Calculated properties

(H3O)Mn7FeO16 in P1, No. 1
functional: r²SCAN+U
E_f: -1.7 eV atom⁻¹